First-principles data

We ran r2SCAN on Li2BeSiTe4 (space group I-4, no. 82) and found that its formation energy is -0.61 eV atom⁻¹.
When PbMg4TeS2Se2 (space group Cm, no. 8) is calculated with r2SCAN, the formation energy is -1.24 eV atom⁻¹.
When Rb5H4Cl (space group Immm, no. 71) is calculated with PBEsol, the formation energy is -0.54 eV atom⁻¹.
We ran PBEsol on Cu7Al (space group P-6m2) and found that its formation energy is -0.10 eV atom⁻¹.
We ran r2SCAN on MgBe2Se2S (space group Cc, no. 9) and found that its formation energy is -1.16 eV atom⁻¹.
We ran HSE06 on intermetallic PdNi2Al3 (space group P4/mmm, no. 123) and found that its formation energy is -0.82 eV atom⁻¹.
When Zr2MoWGe4Si4 (space group C222) is calculated with PBEsol, the formation energy is -0.39 eV atom⁻¹.
When cadmium tungsten nitride (CdWN2) (space group P6_3mc, no. 186) is calculated with r2SCAN, the formation energy is -0.20 eV atom⁻¹.
We ran PET-OMAD-S (machine-learned potential) on intermetallic IrAgCu2 (space group Pmm2, no. 25) and found that its formation energy is 0.26 eV atom⁻¹.
When CdHg4Zn3S8 (space group R3m) is calculated with HSE06, the formation energy is -0.56 eV atom⁻¹.
We ran r2SCAN on hafnium diantimonide (space group I4/mcm, no. 140) and found that its formation energy is -0.46 eV atom⁻¹.
When intermetallic TaTi2W3 (space group P4/mmm, no. 123) is calculated with LDA, the formation energy is 0.00 eV atom⁻¹.
We ran MACE-MPA-0 (machine-learned potential) on RbO2Cl (space group C2/c, no. 15) (remark: doubtful: it relaxed to a cell whose proportions differ from the given one's by over 8%) and found that its formation energy is -0.87 eV atom⁻¹.
We ran PBEsol on YCuC2 (space group Amm2) and found that its formation energy is -0.09 eV atom⁻¹.
When TaNbAs2P2 (space group Cm, no. 8) is calculated with SOGGA, the formation energy is -0.68 eV atom⁻¹.
We ran MACE-MPA-0 (machine-learned potential) on antiperovskite Ni3InN and found that its formation energy is -0.10 eV atom⁻¹.
When Ga7N2P5 (space group R3m) is calculated with OFR2 (remark: doubtful: it includes the strain energy of another functional's geometry), the formation energy is -0.33 eV atom⁻¹.
We ran r2SCAN on vanadium carbide (V4C3) (space group Cmmm, no. 65) and found that its formation energy is -0.63 eV atom⁻¹.
When scandium yttrium nitride (ScYN2) (space group P4mm, no. 99) is calculated with PET-OMat-S (machine-learned potential), the formation energy is -1.82 eV atom⁻¹.
When Ge11Sn5 (space group P3m1) is calculated with r2SCAN, the formation energy is 0.10 eV atom⁻¹.
We ran r2SCAN on intermetallic HfCo4Pt (space group F-43m, no. 216) and found that its formation energy is -0.35 eV atom⁻¹.
We ran PBEsol on CaHfO3 (space group R3c) (remark: doubtful: two programs disagree under PBEsol) and found that its formation energy is -3.42 eV atom⁻¹. Experiment gives CaHfO3 (Pnma) a formation enthalpy of -425.1 kcal/mol, or -3.687 eV/atom (298 K).
We ran LDA on OsIn3 (space group P42/mnm) (remark: doubtful: it includes the strain energy of another functional's geometry) and found that its formation energy is 0.01 eV atom⁻¹.
When cesium potassium palladium iodide (CsKPdI4) (space group Pmmm, no. 47) is calculated with TM, the formation energy is -1.15 eV atom⁻¹.